DFT results

- bare Pt(111), reaction Ru(tmm)(CO)3 → C7H5O3Ru* + H* (by C-H scission; Ru(tmm)(CO)3 = tricarbonyl(trimethylenemethane)ruthenium), 1.07 nm² cell, gas at 10 Pa: transition-state theory on optB88-vdW//r2SCAN+rVV10 (remark: r2SCAN+rVV10 missed its lab check on sticking probabilities; its electronic state is in doubt; with estimated vibrations) log10 of the reverse rate constant in s⁻¹ (250 °C) 6.4, log10 of the reaction probability per collision (250 °C) 0.0
- antipolar orthorhombic (Pbca) HfO2 with Sr on 6.25% of the cation sites and compensating vacancies on 3.12% of the O sites, with the dopants filling adjacent cation planes in turn, normal to the polar phase's b axis, stress-free, Hf30Sr2O62 cell: HSE06 on r2SCAN+rVV10 geometries (remark: not checked against measurements) computed band gap (counting any defect levels) 5.6 eV